Relaxed structures from a DFT study of a free-standing (-111) film of 6 cation layers cut from monoclinic (P21/c) ZrO2; bare, doped with 1 Al for Zr and 1 F for O per 44 Å² cell

They can include metastable forms, forms that only their symmetry keeps from distorting, and reference structures, such as a clean host or a free molecule. Many lattices were held, and may come from another functional. Learned potentials proposed many of the starting structures, and made any amorphous part.

A film (1 Al, 1 F, 47 O and 23 Zr atoms), relaxed in r2SCAN+rVV10:
72
Lattice="6.7597 0 0 3.2553 6.5656 0 0 0 32.3" pbc="T T F"
O 8.533 4.449 7.012
O 5.545 3.585 7.449
O 0.27 0.234 7.551
O 3.374 2.423 7.936
Zr 3.54 4.545 7.898
O 4.002 0.037 8.156
Zr 5.386 1.632 8.17
Zr 2.055 0.923 8.448
Zr 7.158 4.537 8.437
O 7.353 2.373 8.966
O 5.153 5.496 9.157
O 2.346 4.666 9.505
O 5.136 1.912 10.143
O 2.345 1.191 10.529
O 6.905 4.326 10.746
Zr 7.112 2.129 11.079
O 0.159 0.077 11.233
Zr 5.382 5.698 11.307
Zr 8.861 5.071 11.501
O 4.061 4.152 11.611
Zr 3.847 2.128 11.774
O 7.353 6.489 12.09
O 1.874 3.032 12.284
O 5.793 2.283 12.649
O 5.168 6.1 13.34
O 9.104 5.312 13.72
O 3.621 1.899 13.914
Zr 7.116 6.242 14.235
O 6.919 4.21 14.428
Zr 2.115 3.305 14.515
O 7.554 1.736 14.745
Zr 5.604 2.636 14.673
Zr 3.858 6.268 14.919
O 4.103 4.049 15.278
O 5.372 0.623 15.443
O 5.806 6.441 15.815
O 1.924 3.626 16.527
O 5.859 2.874 16.902
O 3.63 6.035 17.073
Zr 3.867 3.813 17.432
Zr 5.625 0.869 17.678
O 3.676 1.786 17.656
Zr 2.366 0.193 17.824
O 7.554 5.859 17.846
Zr 7.375 3.844 18.105
O 0.862 1.606 18.452
O 5.385 4.758 18.612
O 2.547 4.085 19
O 5.447 1.073 19.709
O 2.622 0.382 20.08
O 7.15 3.596 20.24
Zr 7.373 1.315 20.549
O 4.296 3.375 20.917
Zr 5.663 4.948 20.853
O 3.722 5.894 20.976
Zr 2.382 4.327 21.06
Zr 4.105 1.381 21.31
O 2.077 2.279 21.724
O 7.67 5.727 21.761
O 6.049 1.67 22.135
O 5.533 4.977 22.876
O 2.752 4.204 23.305
O 3.818 1.439 23.434
Al 2.188 2.38 23.553
O 1.152 0.901 23.955
Zr 7.412 5.29 23.952
Zr 5.896 1.787 24.107
O 7.417 3.257 24.242
Zr 4.261 5.475 24.345
O 9.005 6.402 24.769
F 4.74 3.285 25.068
O 6.014 5.629 25.288

A film (1 Al, 1 F, 47 O and 23 Zr atoms), relaxed in r2SCAN+rVV10:
72
Lattice="6.7597 0 0 3.2553 6.5656 0 0 0 32.3" pbc="T T F"
O 8.538 4.462 6.994
O 5.551 3.597 7.43
O 0.276 0.243 7.533
O 3.38 2.432 7.913
Zr 3.546 4.556 7.879
O 4.01 0.048 8.142
Zr 5.392 1.643 8.151
Zr 2.062 0.933 8.43
Zr 7.164 4.547 8.419
O 7.358 2.384 8.946
O 5.16 5.507 9.14
O 2.354 4.669 9.488
O 5.141 1.93 10.123
O 2.351 1.205 10.51
O 6.911 4.336 10.729
Zr 7.118 2.14 11.059
O 0.164 0.087 11.205
Zr 5.388 5.71 11.29
Zr 8.866 5.083 11.484
O 4.07 4.165 11.606
Zr 3.854 2.138 11.756
O 7.358 6.501 12.069
O 1.881 3.043 12.266
O 5.801 2.279 12.632
O 5.172 6.135 13.322
O 9.11 5.332 13.7
O 3.627 1.911 13.899
Zr 7.121 6.257 14.22
O 6.921 4.221 14.38
Zr 2.12 3.322 14.491
O 7.565 1.754 14.749
Zr 5.61 2.65 14.652
Zr 3.865 6.283 14.903
O 4.109 4.067 15.246
O 5.378 0.637 15.429
O 5.817 6.422 15.809
O 1.921 3.69 16.495
O 5.865 2.906 16.877
O 3.633 6.058 17.063
Zr 3.878 3.839 17.396
O 3.675 1.805 17.579
Zr 5.628 0.896 17.664
Zr 2.367 0.225 17.817
O 7.568 5.891 17.888
Zr 7.375 3.864 18.081
O 0.859 1.638 18.432
O 5.387 4.781 18.596
O 2.563 4.036 18.967
O 5.433 1.191 19.688
O 2.629 0.445 20.06
O 7.153 3.641 20.23
Zr 7.356 1.37 20.55
Zr 5.657 5.017 20.828
O 3.699 5.93 20.832
O 4.312 3.438 20.971
Zr 2.388 4.346 21
Zr 4.114 1.436 21.311
O 2.078 2.301 21.744
O 7.697 5.775 21.683
O 6.057 1.682 22.165
O 5.528 5.276 22.845
O 2.725 4.36 23.194
O 3.799 1.408 23.425
Al 2.152 2.329 23.579
Zr 7.526 5.396 23.78
O 7.433 3.383 24.089
O 1.137 0.971 24.204
Zr 5.86 1.925 24.174
Zr 4.186 5.368 24.341
O 8.971 6.418 24.767
O 4.752 3.499 24.915
F 6.159 5.746 25.306

A film (1 Al, 1 F, 47 O and 23 Zr atoms), relaxed in r2SCAN+rVV10:
72
Lattice="6.7597 0 0 3.2553 6.5656 0 0 0 32.3" pbc="T T F"
O 8.55 4.409 6.993
O 5.563 3.542 7.429
O 0.289 0.185 7.532
O 3.393 2.372 7.899
Zr 3.558 4.499 7.878
Zr 5.406 1.587 8.148
O 7.282 6.557 8.155
Zr 2.075 0.877 8.428
Zr 7.177 4.49 8.42
O 7.37 2.327 8.942
O 5.172 5.45 9.139
O 2.37 4.598 9.489
O 5.151 1.887 10.119
O 2.362 1.153 10.507
O 6.922 4.281 10.727
Zr 7.131 2.086 11.055
O 0.173 0.031 11.185
Zr 5.399 5.657 11.288
Zr 8.876 5.032 11.481
O 4.085 4.114 11.623
Zr 3.864 2.084 11.752
O 7.366 6.449 12.061
O 1.892 2.991 12.262
O 5.815 2.205 12.629
O 5.177 6.114 13.315
O 9.117 5.294 13.691
O 3.635 1.862 13.896
Zr 7.128 6.212 14.216
O 6.923 4.172 14.336
Zr 2.127 3.279 14.477
Zr 5.617 2.607 14.643
O 7.579 1.714 14.773
Zr 3.87 6.24 14.896
O 4.114 4.027 15.223
O 5.386 0.593 15.425
O 5.83 6.342 15.812
O 1.917 3.707 16.469
O 5.865 2.886 16.857
O 3.635 6.022 17.057
Zr 3.883 3.812 17.373
O 3.676 1.769 17.514
Zr 5.635 0.87 17.656
Zr 2.366 0.206 17.811
O 7.582 5.873 17.951
Zr 7.369 3.833 18.056
O 0.861 1.621 18.389
O 5.386 4.754 18.589
O 2.571 3.934 18.945
O 5.441 1.263 19.672
O 2.616 0.482 20.046
O 7.138 3.616 20.206
Zr 7.395 1.399 20.544
O 3.677 5.92 20.667
Zr 5.621 5.019 20.811
Zr 2.353 4.36 20.938
O 4.319 3.454 21.078
Zr 4.132 1.427 21.282
O 7.578 5.75 21.588
O 2.131 2.363 21.751
O 6.139 1.532 22.179
O 5.39 5.364 22.853
O 2.565 4.623 23.087
O 3.8 1.165 23.344
Zr 7.418 5.564 23.702
Al 6.442 1.687 23.919
Zr 2.47 2.617 23.939
O 7.171 3.388 24.03
Zr 4.056 5.482 24.379
O 1.264 1.041 24.46
O 5.756 0.088 24.589
O 3.681 3.672 25.156
F 6.05 5.583 25.307

A film (1 Al, 1 F, 47 O and 23 Zr atoms), relaxed in r2SCAN+rVV10:
72
Lattice="6.7597 0 0 3.2553 6.5656 0 0 0 32.2" pbc="T T F"
O 8.551 4.458 6.976
O 5.564 3.592 7.412
O 0.288 0.239 7.515
O 3.393 2.427 7.893
Zr 3.559 4.551 7.861
O 4.023 0.043 8.128
Zr 5.406 1.638 8.132
Zr 2.074 0.929 8.412
Zr 7.176 4.543 8.401
O 7.371 2.38 8.928
O 5.171 5.502 9.121
O 2.367 4.662 9.469
O 5.153 1.926 10.104
O 2.363 1.2 10.491
O 6.922 4.332 10.71
Zr 7.131 2.137 11.04
O 0.175 0.084 11.185
Zr 5.399 5.706 11.274
Zr 8.877 5.08 11.463
O 4.081 4.161 11.588
Zr 3.865 2.134 11.735
O 7.37 6.497 12.05
O 1.892 3.04 12.244
O 5.813 2.277 12.612
O 5.183 6.131 13.304
O 9.12 5.328 13.677
O 3.637 1.906 13.875
Zr 7.132 6.253 14.2
O 6.932 4.218 14.368
Zr 2.133 3.317 14.464
Zr 5.621 2.642 14.631
O 7.577 1.751 14.727
Zr 3.866 6.282 14.884
O 4.125 4.064 15.219
O 5.387 0.634 15.403
O 5.825 6.425 15.793
O 1.942 3.681 16.466
O 5.878 2.905 16.866
O 3.638 6.054 17.034
Zr 3.892 3.844 17.368
O 3.695 1.801 17.534
Zr 5.637 0.889 17.677
Zr 2.388 0.242 17.782
O 7.576 5.88 17.873
Zr 7.384 3.856 18.036
O 0.879 1.617 18.415
O 5.388 4.811 18.575
O 2.585 4 18.937
O 5.424 1.156 19.677
O 7.113 3.619 20.14
O 2.739 0.541 20.159
Zr 7.423 1.389 20.531
O 3.76 5.891 20.704
Zr 5.713 5.092 20.751
Zr 2.337 4.357 20.941
F 4.319 3.324 20.973
Al 4.382 1.019 21.189
O 7.67 5.739 21.479
O 1.969 2.475 21.73
O 6.011 1.581 22.032
O 5.449 5.173 22.751
O 3.835 1.075 23.038
O 2.626 4.56 23.1
Zr 2.442 2.509 23.71
Zr 7.335 5.475 23.833
Zr 5.817 1.856 24.001
O 1.087 0.977 24.091
O 7.27 3.412 24.159
Zr 4.183 5.499 24.31
O 4.226 3.157 24.647
O 8.904 6.504 24.778
O 5.943 5.63 25.224

A film (1 Al, 1 F, 47 O and 23 Zr atoms), relaxed in r2SCAN+rVV10:
72
Lattice="6.7597 0 0 3.2553 6.5656 0 0 0 32.1" pbc="T T F"
O 8.524 4.433 7.01
O 5.539 3.565 7.446
O 0.264 0.208 7.546
O 3.368 2.393 7.907
Zr 3.534 4.521 7.893
O 4.003 0.014 8.176
Zr 5.381 1.61 8.165
Zr 2.05 0.901 8.442
Zr 7.152 4.513 8.437
O 7.346 2.349 8.959
O 5.146 5.473 9.154
O 2.348 4.62 9.505
O 5.126 1.91 10.136
O 2.338 1.175 10.522
O 6.898 4.304 10.742
Zr 7.107 2.109 11.072
O 0.15 0.054 11.206
Zr 5.376 5.679 11.3
Zr 8.854 5.052 11.498
O 4.061 4.136 11.634
Zr 3.838 2.107 11.77
O 7.344 6.471 12.079
O 1.868 3.012 12.278
O 5.789 2.236 12.645
O 5.157 6.125 13.33
O 9.096 5.31 13.712
O 3.612 1.885 13.915
Zr 7.108 6.233 14.231
O 6.903 4.194 14.366
Zr 2.102 3.301 14.514
Zr 5.596 2.631 14.657
O 7.552 1.73 14.777
Zr 3.856 6.258 14.907
O 4.094 4.043 15.255
O 5.365 0.615 15.436
O 5.807 6.372 15.823
O 1.891 3.693 16.506
O 5.853 2.889 16.889
O 3.623 6.049 17.075
Zr 3.847 3.81 17.401
Zr 5.627 0.879 17.639
O 3.662 1.772 17.58
Zr 2.356 0.19 17.836
O 7.564 5.875 17.9
Zr 7.325 3.863 18.131
O 0.893 1.645 18.473
O 5.325 4.746 18.638
O 2.535 3.94 18.973
O 5.473 1.25 19.65
O 2.66 0.28 20.062
O 7.047 3.87 20.277
Zr 7.42 1.334 20.557
Al 5.493 5.023 20.632
O 3.747 5.886 20.669
F 4.401 3.486 20.88
Zr 2.281 4.441 20.939
Zr 4.133 1.26 21.191
O 2.238 2.349 21.626
O 7.899 5.935 21.64
O 6.099 1.776 22.077
O 5.57 5.226 22.51
O 2.67 4.48 23.028
O 3.931 1.137 23.297
Zr 7.434 5.493 23.75
Zr 2.505 2.573 23.804
O 1.163 1.019 23.989
Zr 5.925 1.874 24.055
Zr 4.315 5.498 24.101
O 7.373 3.441 24.253
O 4.302 3.27 24.662
O 9.056 6.461 24.689
O 5.996 5.666 25.09

A film (1 Al, 1 F, 47 O and 23 Zr atoms), relaxed in r2SCAN+rVV10:
72
Lattice="6.7597 0 0 3.2553 6.5656 0 0 0 32.1" pbc="T T F"
O 8.526 4.465 6.986
O 5.538 3.6 7.421
O 0.264 0.246 7.521
O 3.368 2.435 7.9
Zr 3.534 4.56 7.871
O 3.997 0.051 8.132
Zr 5.379 1.646 8.14
Zr 2.05 0.936 8.417
Zr 7.152 4.551 8.41
O 7.346 2.386 8.936
O 5.146 5.511 9.13
O 2.342 4.675 9.479
O 5.127 1.93 10.112
O 2.339 1.205 10.498
O 6.898 4.341 10.717
Zr 7.107 2.143 11.046
O 0.153 0.092 11.204
Zr 5.376 5.712 11.279
Zr 8.854 5.085 11.477
O 4.056 4.168 11.592
Zr 3.837 2.142 11.746
O 7.346 6.504 12.065
O 1.867 3.046 12.252
O 5.785 2.295 12.614
O 5.164 6.12 13.315
O 9.099 5.33 13.696
O 3.616 1.915 13.888
Zr 7.107 6.259 14.215
O 6.909 4.227 14.39
Zr 2.104 3.324 14.495
Zr 5.603 2.65 14.629
O 7.544 1.749 14.704
Zr 3.862 6.286 14.89
O 4.105 4.064 15.243
O 5.369 0.641 15.414
O 5.801 6.46 15.8
O 1.907 3.631 16.49
O 5.86 2.882 16.875
O 3.634 6.059 17.053
Zr 3.864 3.81 17.368
Zr 5.634 0.876 17.623
O 3.685 1.79 17.673
Zr 2.369 0.191 17.836
O 7.55 5.866 17.791
Zr 7.327 3.873 18.12
O 0.902 1.647 18.487
O 5.332 4.751 18.616
O 2.524 4.043 18.906
O 5.508 1.055 19.649
O 2.685 0.255 20.084
O 7.09 3.887 20.272
Zr 0.666 1.253 20.552
Al 5.457 4.882 20.642
O 4.324 3.405 20.828
O 3.781 5.844 20.803
Zr 2.388 4.315 20.889
Zr 4.133 1.418 21.124
O 2.161 2.308 21.644
F 7.983 5.924 21.623
O 6.089 1.724 22.061
O 5.662 5.132 22.535
O 2.583 4.438 23.047
O 3.903 1.047 23.224
Zr 2.467 2.495 23.774
Zr 7.378 5.406 23.828
O 1.135 0.921 23.921
Zr 5.888 1.802 24.03
Zr 4.274 5.427 24.043
O 7.355 3.346 24.328
O 4.275 3.196 24.601
O 9.011 6.415 24.704
O 5.929 5.584 25.114

A film (1 Al, 1 F, 47 O and 23 Zr atoms), relaxed in r2SCAN+rVV10:
72
Lattice="6.7597 0 0 3.2553 6.5656 0 0 0 32.2" pbc="T T F"
O 8.564 4.447 6.991
O 5.576 3.583 7.429
O 0.301 0.232 7.531
O 3.406 2.422 7.916
Zr 3.572 4.544 7.876
O 4.034 0.036 8.136
Zr 5.417 1.63 8.155
Zr 2.087 0.922 8.425
Zr 7.19 4.535 8.416
O 7.385 2.371 8.947
O 5.184 5.495 9.133
O 2.379 4.666 9.484
O 5.167 1.912 10.126
O 2.376 1.187 10.506
O 6.936 4.321 10.722
Zr 7.144 2.124 11.058
O 0.191 0.074 11.22
Zr 5.417 5.693 11.278
Zr 8.893 5.061 11.481
O 4.094 4.149 11.59
Zr 3.868 2.127 11.759
O 7.391 6.486 12.062
O 1.904 3.028 12.258
O 5.821 2.282 12.635
O 5.211 6.097 13.309
O 9.14 5.31 13.709
O 3.647 1.895 13.89
Zr 7.155 6.245 14.204
O 6.958 4.204 14.371
Zr 2.14 3.298 14.536
Zr 5.649 2.653 14.638
O 7.584 1.721 14.73
Zr 3.891 6.258 14.87
O 4.144 4.027 15.267
O 5.394 0.65 15.418
O 5.853 6.385 15.784
O 1.919 3.597 16.516
O 6.005 2.955 17.011
O 3.618 6.045 16.988
Zr 3.924 3.804 17.405
O 3.768 1.712 17.536
Zr 5.715 0.95 17.588
Zr 2.344 0.166 17.766
F 7.579 5.689 17.847
Al 7.648 3.498 18.037
O 0.935 1.611 18.32
O 5.225 4.893 18.59
O 2.523 3.931 18.876
O 5.482 1.058 19.595
O 7.114 3.534 19.934
O 2.629 0.451 19.964
Zr 7.403 1.344 20.485
Zr 5.666 4.925 20.674
O 3.694 5.896 20.722
O 4.31 3.362 20.899
Zr 2.351 4.347 20.884
Zr 4.133 1.344 21.152
O 7.59 5.662 21.472
O 2.117 2.31 21.691
O 6.097 1.648 22.071
O 5.426 5.228 22.726
O 2.578 4.508 23.074
O 3.886 1.069 23.23
Zr 2.426 2.534 23.782
Zr 7.334 5.453 23.792
Zr 5.855 1.816 24.062
O 1.104 0.991 24.168
O 7.269 3.398 24.186
Zr 4.204 5.458 24.298
O 4.214 3.194 24.681
O 8.948 6.441 24.768
O 5.957 5.593 25.209

A film (1 Al, 1 F, 47 O and 23 Zr atoms), relaxed in r2SCAN+rVV10:
72
Lattice="6.7597 0 0 3.2553 6.5656 0 0 0 32.2" pbc="T T F"
O 8.514 4.481 7.006
O 5.517 3.64 7.44
O 0.249 0.29 7.533
Zr 3.512 4.61 7.9
O 3.353 2.501 8.005
O 3.955 0.097 8.057
Zr 5.357 1.688 8.153
Zr 2.032 0.97 8.432
Zr 7.131 4.604 8.424
O 7.33 2.43 8.953
O 5.133 5.557 9.157
O 9.06 4.806 9.494
O 5.123 1.895 10.131
O 2.32 1.225 10.519
O 6.877 4.372 10.727
Zr 7.093 2.173 11.053
O 0.155 0.132 11.308
Zr 5.364 5.735 11.318
Zr 8.827 5.129 11.512
O 4.024 4.189 11.566
Zr 3.818 2.158 11.756
O 7.319 6.521 12.114
O 1.846 3.084 12.26
O 5.759 2.386 12.608
O 5.18 6.046 13.383
O 9.063 5.342 13.745
O 3.588 1.9 13.875
Zr 7.053 6.264 14.328
Zr 2.107 3.32 14.48
O 6.913 4.234 14.529
O 7.526 1.743 14.645
Zr 5.592 2.65 14.614
Zr 3.857 6.295 14.918
O 4.11 4.027 15.213
O 5.334 0.703 15.433
O 5.744 6.486 15.97
O 1.947 3.516 16.487
O 5.807 2.855 16.947
O 3.384 5.839 16.904
Zr 3.909 3.918 17.355
Zr 5.746 0.797 17.592
F 3.623 1.714 17.604
Al 2.547 0.169 17.868
O 7.549 5.909 17.868
Zr 7.387 3.887 17.975
O 0.997 1.324 18.235
O 5.37 4.949 18.464
O 2.583 3.937 18.9
O 5.521 1.251 19.559
O 2.713 0.485 19.887
O 7.149 3.553 20.059
Zr 0.732 1.352 20.378
O 3.73 5.918 20.632
Zr 5.685 5.014 20.688
O 4.38 3.429 20.944
Zr 2.406 4.365 20.919
Zr 4.201 1.379 21.13
O 7.644 5.721 21.452
O 2.192 2.308 21.667
O 6.175 1.586 22.051
O 5.451 5.391 22.698
O 2.644 4.556 23.05
O 3.948 1.116 23.231
Zr 2.486 2.564 23.759
Zr 7.394 5.517 23.771
Zr 5.924 1.855 24.017
O 7.303 3.453 24.049
O 1.171 1.065 24.271
Zr 4.256 5.507 24.304
O 4.271 3.256 24.647
O 9.014 6.468 24.747
O 6.023 5.605 25.194

A film (1 Al, 1 F, 47 O and 23 Zr atoms), relaxed in r2SCAN+rVV10:
72
Lattice="6.7597 0 0 3.2553 6.5656 0 0 0 32.2" pbc="T T F"
O 8.52 4.499 7.004
O 5.534 3.631 7.437
O 0.259 0.28 7.541
O 3.364 2.466 7.919
Zr 3.53 4.591 7.887
O 3.995 0.084 8.158
Zr 5.377 1.678 8.157
Zr 2.045 0.967 8.44
Zr 7.145 4.583 8.43
O 7.341 2.419 8.955
O 5.142 5.542 9.148
O 2.337 4.701 9.496
O 5.124 1.968 10.131
O 2.335 1.241 10.521
O 6.892 4.374 10.74
Zr 7.102 2.177 11.067
O 0.145 0.124 11.205
Zr 5.368 5.749 11.312
Zr 8.851 5.122 11.485
O 4.052 4.2 11.613
Zr 3.842 2.175 11.761
O 7.343 6.537 12.079
O 1.866 3.083 12.268
O 5.786 2.308 12.642
O 5.145 6.171 13.334
O 9.1 5.365 13.711
O 3.617 1.959 13.909
Zr 7.094 6.281 14.218
O 6.907 4.246 14.401
Zr 2.112 3.358 14.47
O 7.556 1.785 14.721
Zr 5.603 2.664 14.673
Zr 3.816 6.337 14.95
O 4.142 4.121 15.301
O 5.319 0.652 15.461
O 5.791 6.413 15.806
O 1.945 3.76 16.46
O 5.925 2.748 16.898
O 3.54 6.37 17.112
Zr 3.905 3.813 17.395
Al 5.496 0.957 17.474
O 3.746 1.787 17.49
Zr 2.294 0.329 17.752
F 7.672 5.983 17.753
Zr 7.383 3.783 18.013
O 1.149 1.856 18.441
O 5.488 4.842 18.417
O 2.578 4.182 18.871
O 5.558 1.19 19.388
O 2.685 0.436 19.919
O 7.176 3.646 20.143
Zr 7.434 1.394 20.411
Zr 5.695 5.029 20.738
O 3.758 5.959 20.708
O 4.368 3.44 20.818
Zr 2.405 4.406 20.903
Zr 4.233 1.398 21.019
O 7.668 5.78 21.475
O 2.218 2.342 21.625
O 6.133 1.695 21.996
O 5.487 5.271 22.732
O 2.652 4.566 23.056
O 3.961 1.131 23.18
Zr 2.501 2.564 23.714
Zr 7.411 5.526 23.774
Zr 5.909 1.877 23.994
O 1.161 1.04 24.11
O 7.327 3.455 24.106
Zr 4.262 5.513 24.311
O 4.281 3.247 24.644
O 9.015 6.504 24.75
O 6.023 5.662 25.196
